HSE06 ΔSCF on r2SCAN geometries run on glassy InGaZnO4, Zn atom (with a share of the trapped electrons; neighbours O at 1.96, 2.03 and 2.05 Å; nearest metal In at 2.67 Å; 1.94 Å from the defect) at an O vacancy holding one H (charge -1; as H on metal; the missing O was bonded to 1 In, 1 Ga and 1 Zn; nearest metals In at 1.8 Å, Zn at 1.9 Å, Ga at 2.1 Å, In at 2.7 Å and In at 3.5 Å) (remark: not checked against measurements; a learned potential made the glass; it may ionize in a larger cell; metals trap two of the electrons, and in HSE06 such forms are almost never as stable as charge +1; without the cell's charged background, about 0.2 eV higher per unit of positive charge) finished: Zn 2p core-level shift (CLS) from the mean Zn binding energy in the pristine film = -0.34 eV